First-principles data

[GGA-PBEsol] NiVO4 [C2/c]: lowest zone-centre optic mode frequency (negative when imaginary) = 148.2 cm-1
[GGA-PBEsol] Ti2Co3Ge [P6_3/mmc]: lowest zone-centre optic mode frequency (negative when imaginary) = 57.35 cm-1
[GGA-PBEsol] Y6BSe3S2 [C2/m]: lowest zone-centre optic mode frequency (negative when imaginary) = 103.0 cm-1
[MACE-MPA-0 (machine-learned potential)] TiV4Pt5 [P4/mmm]: lowest zone-centre optic mode frequency (negative when imaginary) = 46.14 cm-1
[GGA-PBEsol] Ba3LaS4 [P2/c]: lowest zone-centre optic mode frequency (negative when imaginary) = 69.73 cm-1
[PET-OMat-S (machine-learned potential)] V4CrCo [P4/mmm]: lowest zone-centre optic mode frequency (negative when imaginary) = 112.0 cm-1
[GGA-PBEsol] Nb2Co2In [P4/mbm]: lowest zone-centre optic mode frequency (negative when imaginary) = 101.6 cm-1
[LDA] BaCaZn [I4mm]: lowest zone-centre optic mode frequency (negative when imaginary) = 89.47 cm-1
[GGA-PBEsol] Ni5Si [Cmmm]: lowest zone-centre optic mode frequency (negative when imaginary) = 186.3 cm-1
[PET-OMat-S (machine-learned potential)] La5NS4 [I4/mmm]: lowest zone-centre optic mode frequency (negative when imaginary) = 41.12 cm-1
[PET-OMat-S (machine-learned potential)] Ni5Ge [C2/m]: lowest zone-centre optic mode frequency (negative when imaginary) = 144.6 cm-1
[GGA-PBEsol] Sc3GeS2 [Immm]: lowest zone-centre optic mode frequency (negative when imaginary) = 125.2 cm-1
[PET-OMAD-S (machine-learned potential)] Mg3Y2Au4 [P-3m1]: lowest zone-centre optic mode frequency (negative when imaginary) = 16.90 cm-1
[GGA-PBEsol] SrMgAgAl2 [Imm2]: lowest zone-centre optic mode frequency (negative when imaginary) = 92.56 cm-1
[PET-OMat-S (machine-learned potential)] MgNiSi [P4/nmm]: lowest zone-centre optic mode frequency (negative when imaginary) = 150.7 cm-1
[PET-OMAD-S (machine-learned potential)] Ag2GeSiS4 [Pmn2_1]: lowest zone-centre optic mode frequency (negative when imaginary) = 38.68 cm-1
[MACE-MPA-0+D3(BJ) (machine-learned potential)] ScBiSb2Se6 [Cm]: lowest zone-centre optic mode frequency (negative when imaginary) = 46.02 cm-1
[GGA-PBEsol] TiTaCu [P4/nmm]: lowest zone-centre optic mode frequency (negative when imaginary) = 100.7 cm-1
[PET-OMat-S (machine-learned potential)] CoAl3 [P4_2/mnm]: lowest zone-centre optic mode frequency (negative when imaginary) = 79.58 cm-1
[SevenNet-l3i5 (machine-learned potential)] SrBiF5 [C2/c]: lowest zone-centre optic mode frequency (negative when imaginary) = -29.59 cm-1
[PET-MAD-S 1.6 (machine-learned potential)] Ra2Sn [Fm-3m]: lowest zone-centre optic mode frequency (negative when imaginary) = 57.81 cm-1
[GGA-PBEsol] La6Sn3O2 [I4/mmm]: lowest zone-centre optic mode frequency (negative when imaginary) = 39.91 cm-1
[r²SCAN] Pb6S5 [C2/m]: lowest zone-centre optic mode frequency (negative when imaginary) = -59.72 cm-1
[PET-OMat-S (machine-learned potential)] WNi8 [I4/mmm]: lowest zone-centre optic mode frequency (negative when imaginary) = 146.7 cm-1